Calculated properties

formula, system, functional, result
gaseous SiH2(SH)⁺, "singlet, cation of: dihydrido(sulfanyl)silicon", ωB97X-D3(BJ), r(Si-H) (center to ligand) 1.466 Å; silicon–sulfur distance 2.019 Å; angle between two Si–H bonds 122 °; smallest angle subtended at silicon by its hydrogen and sulfur neighbours 117 °; largest ∠H–Si–S 121 °
gaseous SiH(NSi2H6), name: (disilylamido)hydridosilicon, ωB97X-D3(BJ), r(Si-H) (center to ligand) 1.537 Å; r(Si-N) (center to ligand) 1.725 Å; H-Si-N angle (at the central atom) 95 degrees
SiH₂I₂ + BH₃ → SiH₃I + BH₂I (gas-phase ligand exchange), -, ωB97X-D3(BJ), "length of the newly formed Si–H bond in the first product 1.48 Å; Si-H Mayer BO (bond formed, product 1) 0.95; Hirshfeld charge of Si in the first product 0.28 e; d(B–I) of the new bond in the second product 2.10 Å; Mayer bond order of the new B-I bond in the second product 1.36; Hirshfeld charge at the B center of the second product 0.12 e"
the gas-phase reaction SiCl3(CH2CH2CH3) + SiH(OSiH3)3 → SiHCl2(CH2CH2CH3) + SiCl(OSiH3)3, second reactant: a molecular model of a hydride; surface modeled: silica, ωB97X-D3(BJ), "length of the newly formed Si–H bond in the first product 1.48 Å; Si-H Mayer BO (bond formed, product 1) 0.95; Hirshfeld charge of Si in the first product 0.36 e; d(Si–Cl) of the new bond in the second product 2.06 Å; Mayer bond order of the new Si-Cl bond in the second product 1.12; Si Hirshfeld charge (reaction site, product 2) 0.57 e"
gaseous SiH2MeCl, name: chloro(methyl)silane, ωB97X-D3(BJ), r(Si-H) (center to ligand) 1.480 Å; silicon–carbon distance 1.858 Å; silicon–chlorine distance 2.062 Å; θ(C–Si–Cl) 109 °; θ(C–Si–H) 112 °; θ(Cl–Si–H) 107 °
"the first intermediate in the aqueous cleavage of the Si-H bond of Si-H at a corner of a ten-atom cage cut from silicon and capped with H, as on a (111) face (a cluster model of silicon) by F⁻", "3 further explicit waters, etchant at 1 mol/L, associative path; at this point: adduct", B3LYP-D4/C-PCM, "Si–H distance to the leaving group 1.492 Å; internuclear separation R(Si–F) of the new bond 2.000 Å; ∠(new bond, bond to LG) 84 °"
first transition state in the aqueous cleavage of the Si-H bond of Si(GeH3)(OH)2-H (a cluster model of SiGe) by OH⁻, "3 further explicit waters, etchant at 1 mol/L, associative path; at this point: Si-O forms", B3LYP-D4/C-PCM, Si–H distance to the leaving group 1.503 Å; magnitude of the imaginary wavenumber 184 cm⁻¹; incipient Si–O bond length 2.378 Å; ∠(incoming group···central atom–leaving group) 175 °
gaseous SiH2Br2, name: dibromosilane, ωB97X-D3(BJ), r(Si-H) (center to ligand) 1.471 Å; r(Si-Br) (center to ligand) 2.199 Å; angle between two Si–Br bonds 110 °; θ(Br–Si–H) 109 °; angle between two Si–H bonds 113 °